Calculated properties

Calculations on a neutral F vacancy (2-fold site) in Rb2FeF5 (P4/mmm) (32-atom cell) with GGA-PBEsol (remark: not the ground state) yield a theoretical largest gap near EF of 0.861 eV and a theoretical gap between the highest occupied and lowest unoccupied levels of 0.000 eV.